Calculated properties

hydroxylated (101) surface of α-cristobalite SiO2, 4.9 OH nm⁻², all single silanols, reaction O-MoCl4* + H2O2 → O-MoCl3(OOH)* + HCl (co-reactant's ligand exchange; following O-H* + MoCl5 → O-MoCl4* + HCl; the grafted Mo is bonded to one O of the surface), 1.63 nm² surface cell by transition-state theory on HSE06-D3(BJ)//r2SCAN+rVV10 with a ωB97M-V cluster correction (remark: r2SCAN+rVV10 missed its lab check on barriers; a lower path may exist; the products lie above the transition state; the saddle may be that of another motion) → log10 of the rate of crossing the barrier in s⁻¹ (from the gas at 1 Torr, per free site, 100 °C) 1.8, log10 of the rate of crossing the barrier in s⁻¹ (from the gas at 1 Torr, per free site, 200 °C) 1.8, log10 of the rate of crossing the barrier in s⁻¹ (from the gas at 1 Torr, per free site, 300 °C) 1.7, log10 of the rate of crossing the barrier in s⁻¹ (from the gas at 1 Torr, per free site, 400 °C) 1.8, log10 of the rate constant of crossing the barrier in s⁻¹ (from the adsorbed state, 100 °C) 2.0, log10 of the rate constant of crossing the barrier in s⁻¹ (from the adsorbed state, 200 °C) 4.6
atomic Br adsorbed on Al-terminated Al3Ta(110) precovered with 17.9 Ta per nm², 1.4 nm² cell by RPBE//rev-vdW-DF2 (remark: the same calculation in rev-vdW-DF2 missed its lab check on clean surfaces) → adsorption energy (negative if bound) -4.21 eV, change in adsorption energy from the clean surface (positive if weaker) -1.17 eV
α-alumina (space group R-3c, rhombohedral), Cu at an interstitial site next to Al-site Mg, charge +1, spin 1/2, about C1 symmetry, nucleus: O with 4 Al at 1.91 to 2.11 Å and 1 Cu at 1.96 Å, 1.96 Å from the atom with the most spin by DD-PBE0 on HSE06 geometries → isotropic ¹⁷O hyperfine coupling a -31.5 MHz, axial ¹⁷O hyperfine coupling b (A∥ = a + 2b) -12.1 MHz, quadrupole coupling eQVzz/h of ¹⁷O 2.05 MHz, net spin on the atom (in its Voronoi cell) 0.060 electrons
Ni(CH3CH(CH2)CH3)(tmeda)Cl adsorbed on Al-terminated NiAl(100), tmeda: tetramethylethylenediamine by optB88-vdW//rev-vdW-DF2 (remark: the same calculation in rev-vdW-DF2 missed its lab check; some starts fell apart, so it may be short-lived) → formation energy (against Ni(s), CH4(g), NH3(g), HCl(g) and H2(g)) 5.96 eV
Ir(cyclo[C(CH2CH2)CHCHCHCH])(cod) adsorbed on Ir(100), cod: 1,5-cyclooctadiene by rev-vdW-DF2 (remark: an adsorbate's ring lies on the surface, and has nearly left its metal) → shortest bond from adsorbate Ir to surface Ir 2.70 Å, shortest bond from adsorbate C to surface Ir 2.14 Å, longest Ir-C bond length within the adsorbate 2.27 Å, longest C-C bond length within the adsorbate 1.54 Å
zinc-blende GaAs (space group F-43m), B on Ga's site next to Te on As's site, charge +1, C3v symmetry, local vibrational mode: the highest of 2, 2-fold degenerate by DFT (r2SCAN) → isotope shift of the harmonic wavenumber (¹⁰B in place of ¹¹B at the defect's B) 23.7 cm-1
gaseous CH2=C=CH2, name: allene by binary-encounter-Bethe (BEB) theory on G0W0 levels//ωB97X-D3(BJ) (remark: not checked against measurements) → total electron-impact ionization cross section at 12 eV 0.435 Å², total electron-impact ionization cross section at 15 eV 1.18 Å², total electron-impact ionization cross section at 20 eV 2.78 Å², total electron-impact ionization cross section at 30 eV 5.20 Å², total electron-impact ionization cross section at 50 eV 7.14 Å², total electron-impact ionization cross section at 70 eV 7.50 Å²
gaseous TiH3, name: titanium trihydride by B2GP-PLYP-D3(BJ)//ωB97X-D3(BJ) (remark: this method's mean absolute error is over its lab check's limit) → adiabatic electron affinity 1.09 eV
clean Ge(100)-p(2×2) surface with asymmetric dimers, N atom (in C2H6N; bonded to 2 C, and to Ge of the surface) of the adsorbed product of the step ZrCp(NMe2)3 → Zr(C5H5)(NMe2)2* + NMe2*, θ = 0.78 nm⁻² by r2SCAN ΔSCF on r2SCAN+rVV10 geometries (remark: its lab check passed, but had no case like this; the product may have lower forms) → core-level N 1s binding energy (from the vacuum level of the adsorbate-free surface, calibrated to one measured line) 402.53 eV
otherwise H-covered AlN(0001), reaction OH* + H* → O* + H2(g) (elimination from an adsorbed fragment; the group's H leaves with the other site's H, and its O atom bonds to that site) at two neighbouring top atoms (Al-OH and Al-H), H on three top atoms in four, 1.00 nm² cell by r2SCAN+rVV10 (remark: the surface rearranged as it relaxed) → H-H distance at the transition state (a bond that the reaction forms) 0.89 Å, O-Al distance at the transition state (a bond that the reaction forms) 2.33 Å, O-H distance at the transition state (a bond that the reaction breaks) 1.46 Å, Al-H distance at the transition state (a bond that the reaction breaks) 1.79 Å, lower bound on the transition state's imaginary frequency 648 cm-1
amorphous InZnO_x (In/Zn = 5/1), In atom (bonded to 5 O; to 6 O without the defect; 3.92 Å from the defect) at an O vacancy holding one H (charge -1; as H on metal; the missing O was bonded to 4 In; nearest metals In at 1.9 Å, In at 2.0 Å, In at 2.3 Å, In at 2.9 Å and Zn at 3.7 Å) by LAK on r2SCAN geometries (remark: such values missed their lab check, which had only other elements; a learned potential made the glass; it may ionize in a larger cell; metals trap two of the electrons, and in HSE06 such forms are almost never as stable as charge +1) → quadrupole coupling C_Q of ¹¹⁵In -283 MHz
SnS-type SnSiSSe monolayer with an upper Si–Se sublayer and a lower Sn–S sublayer, relaxed from a polar initial structure by DFT (r2SCAN) (remark: not checked against measurements; another form is lower than the polar one) → lattice constant along the armchair axis 4.800 Å, lattice constant along the zigzag axis 3.701 Å, thickness between its outer atomic planes 2.69 Å, polar displacement of the metals along the armchair axis 0.687 Å, electrostatic potential step (vacuum above minus below) -0.975 V
an O vacancy near the interface of HfO2/SiO2 on Si(001), 2.3 Å into the amorphous SiO2 from interface 3, the second interface of SiO2 with HfO2, at a site bonded to 2 Si by DFT (r2SCAN) (remark: one site in one model; shallow levels aren't counted) → stable charge across the gap of Si 0.00 e
the aqueous cleavage of the Ta-N bond of TaO(OH)2-NHTaO(OH)2 (a cluster model of the oxidised surface of a nitride of Ta) by H2O2 (keeping its O-O bond), 3 further explicit waters, etchant at 1 mol/L, a path on which the metal first binds the new group by ωB97M-V/SMD//B3LYP-D4 (remark: this method missed its lab check; includes the metal's uptake of water; the metal may hold too few waters; forms with a further bridge, which can be much lower, were left out) → Gibbs energy of the product complex relative to the separated reactants (25 °C) -193.7 kJ/mol
Sc(Me-amd)Cp2 adsorbed on Al/Sc-terminated Al3Sc(111) precovered with 2.0 (Cp) per nm², 2.03 nm² cell, Me-amd: N,N'-dimethylacetamidinate by rev-vdW-DF2 → shortest bond from adsorbate C to surface Sc 2.82 Å, longest Sc-N bond length within the adsorbate 2.18 Å, longest C-N bond length within the adsorbate 1.45 Å, longest Sc-C bond length within the adsorbate 2.59 Å, longest C-C bond length within the adsorbate 1.50 Å
a Ge dangling bond (backed by two Si and one Ge) near the interface of SiO2 on relaxed Si0.5Ge0.5(001), 0.5 Å into the Si0.5Ge0.5 from interface 2, total charge 0, reaction: Ge-H + H2O → Ge-OH + H2 by r2SCAN+rVV10 (remark: one path at one site in one model; the products have a lower arrangement; not checked against measurements) → energy of the final state relative to the neutral passivated site alone and H2O in the gas 0.62 eV
cubic yttrium oxide (space group Ia-3, cubic), O self-interstitial next to Y-site Ge, lowest-energy structure taken separately for each charge by DD-r2SCAN (remark: the supercell may bias an open shell's anisotropy; not checked against measurements) → lowest principal value of the elastic dipole (positive if it expands the crystal) (charge +2, Fermi level at the valence band top) -6.6 eV, middle principal value of the elastic dipole (positive if it expands the crystal) (charge +2, Fermi level at the valence band top) -5.2 eV, highest principal value of the elastic dipole (positive if it expands the crystal) (charge +2, Fermi level at the valence band top) 1.3 eV
hafnon (hafnium silicate), Hf-site Y next to Hf-site Y, charge 0, spin 1, about C2h symmetry, nucleus: O with 1 Si at 1.62 Å, 1 Hf at 2.10 Å and 1 Y at 2.33 Å, 2.88 Å from the atom with the most spin, mean of 4 alike by PBEsol on HSE06 geometries → isotropic ¹⁷O hyperfine coupling a -0.99 MHz, axial ¹⁷O hyperfine coupling b (A∥ = a + 2b) -3.16 MHz, quadrupole coupling eQVzz/h of ¹⁷O -2.94 MHz, net spin on the atom (in its Voronoi cell) 0.043 electrons
O3 adsorbed on GaN(0001), with H on three in four of the top Ga atoms, coverage 0.95 per nm², reacted: split into O2H (with H from the surface, on Ga) and OH (with H from the surface, on Ga), 1 O-O bond opened by rev-vdW-DF2//r2SCAN+rVV10 (remark: not checked against measurements; the slab has an unscreened polarization field; other products may be lower) → reactive adsorption energy from the gas (negative if exothermic) -6.54 eV
single Ta adatom at a close-packed step of Pt(100) by transition-state theory on RPBE with r2SCAN+rVV10's prefactor (remark: the same calculation in r2SCAN+rVV10 missed its lab check on barriers; the adatom is metastable, as it's lower once it enters or rearranges the surface; the prefactor is assumed, and may be tenfold off; only a scale, as the barrier is under 3 kT) → rate per path of descending the step by exchange (250 °C) 1.4e+11 s⁻¹, rate per path of descending the step by exchange (400 °C) 2.7e+11 s⁻¹
amorphous InGaO_x (In/Ga = 1/2), O atom (of a hydroxyl; neighbours Ga at 1.88 Å (which has 5 O), Ga at 1.88 Å (5 O); H at 0.977 Å; 0.98 Å from the defect) at interstitial H (charge -1; as a hydroxyl; nearest metals Ga at 2.4 Å, Ga at 2.4 Å, Ga at 2.5 Å, In at 2.6 Å and Ga at 3.1 Å) by LAK on r2SCAN geometries (remark: such values missed their lab check; a learned potential made the glass; metals trap two of the electrons, and in HSE06 such forms are almost never as stable as charge +1; includes a lasting rearrangement of the glass) → quadrupole coupling C_Q of ¹⁷O 6.76 MHz, field-gradient asymmetry η 0.88
reaction Mo(C6H6)2* → Mo(cyclo[CCHCHCHCHCH])(C6H6)* + H* on Mo(321) precovered with 10.8 O per nm², surface cell area 1.67 nm² by r2SCAN+rVV10//rev-vdW-DF2 (remark: the same calculation in rev-vdW-DF2 missed its lab check on clean surfaces' barriers; the clean surface was searched harder than the layer; it binds differently on the clean surface) → energy of the transition state less that on the clean surface, both relative to the gas 4.61 eV
ZrS2-supported SnSSe layer (Se-Sn-S bottom to top) in AbC BcA registry, stacking listed bottom to top, anions in uppercase, layers strained to a common in-plane lattice constant by rev-vdW-DF2 (remark: not checked against measurements) → valence band maximum relative to the vacuum above -6.355 eV, conduction band minimum relative to the vacuum above -5.868 eV
amorphous oxide with a metal composition of In:Ga:Zn = 10:1:1, O atom (bonded to 3 In; to 4 In without the defect; 1.73 Å from the defect) at an O vacancy (charge 0; the missing O was bonded to 3 In; nearest metals In at 2.1 Å, In at 2.2 Å, In at 2.8 Å, In at 3.6 Å and In at 3.6 Å) by DFT (r2SCAN) (remark: not checked against measurements; a learned potential made the glass; it may ionize in a larger cell; includes a lasting rearrangement of the glass; with the core hole its sign may differ) → initial-state O 1s binding-energy shift (relative to its element's mean in the defect-free film) -0.02 eV, initial-state O 1s binding-energy shift (relative to the same atom without the defect) 0.32 eV
the reaction Ti(CH3CH(CH2)O)* → Ti* + CH3CH(CH2)O* on Si/Ti-terminated C54-TiSi2(131) (axes a < b < c) by rev-vdW-DF2 (remark: this method puts whole depositions too far uphill) → reaction energy (each species adsorbed separately) 0.40 eV
rock-salt lead selenide (space group Fm-3m, cubic), Pb-site Ag, dopant-favourable growth limit, (Δμ_Ag, Δμ_Pb) = (-0.16, -1.29) eV with respect to the elements by r2SCAN+rVV10 with HSE06 band edges + a hydrogenic model with r2SCAN's band mass (remark: not checked against measurements) → formation energy with Fermi level at valence band top (charge 0) 0.40 eV
interstitial Y in amorphous AlN, average of the lowest-energy sites of the cells by r2SCAN+rVV10 on r2SCAN geometries (remark: not checked against measurements; a learned potential made the glass; a charge between them is left out, as it didn't stay on the guest) → transition level above valence band (+3/+1) 1.03 eV
La,H-codoped polar orthorhombic Hf0.5Zr0.5O2 (Pca2₁) with La on 3.12% of cation sites and H on 1.56% of anion sites, 0 GPa, one Zr16Hf15LaO63H quasirandom supercell, spatially uniform +P to −P switching, tetragonal pathway by HSE06 on r2SCAN+rVV10 geometries (remark: not checked against measurements) → switching barrier 59.7 meV per formula unit
H-passivated diamond(111), one H on each top C atom, etch step (*C)3CH + CH3(g) → (*C)3C• + CH4(g) (CH3• taking H), 0.88 nm² surface cell by rev-vdW-DF2//r2SCAN+rVV10 (remark: not checked against measurements) → adsorption energy before reaction (negative if bound) -0.13 eV, reaction energy (from the separated reactants to the separated products) -0.33 eV, reaction energy (from the separated reactants to the adsorbed products, before desorption) -0.48 eV, desorption energy of the gaseous product 0.14 eV
nickel monosilicide (space group Pnma, orthorhombic), unsupported 1.28-nm-thick nanosheet with (100) faces, made, 20 atomic layers thick, terminated on each side by Si 0.87 Å above the next Ni plane before relaxation, ordered top-side O adsorption at 5.4×10¹⁴ atoms/cm² by DFT (r2SCAN) → height of O above the film's highest atom 0.75 Å, shortest distance from adsorbed O to Si 1.60 Å, shortest distance from adsorbed O to Ni 1.92 Å
TiN(001)/amorphous HfO2/TiN(001), added N atom (bonded to 3 Hf at 2.09 to 2.14 Å and 1 Ti at 2.11 Å; 2.2 Å into the amorphous HfO2 from the electrode's outer plane) at interstitial N (2.2 Å into the amorphous HfO2 from the electrode's outer plane) in a stack by r2SCAN ΔSCF (remark: atoms' shifts narrowly missed their lab check; one small model of the interface; the stack has a lower, rebuilt form; includes a wider rearrangement of the stack) → core-level N 1s binding energy (from the Fermi level, calibrated to one measured line) 396.40 eV, core-level N 1s binding-energy shift (relative to the mean line inside the electrode without the defect) -0.73 eV
gaseous Ti(NH2), name: amidotitanium by binary-encounter-Bethe (BEB) theory on G0W0 levels//ωB97X-D3(BJ) (remark: not checked against measurements) → total electron-impact ionization cross section at 8 eV 0.598 Å², total electron-impact ionization cross section at 10 eV 1.52 Å², total electron-impact ionization cross section at 12 eV 2.45 Å², total electron-impact ionization cross section at 15 eV 3.73 Å², total electron-impact ionization cross section at 20 eV 5.41 Å², total electron-impact ionization cross section at 30 eV 7.25 Å²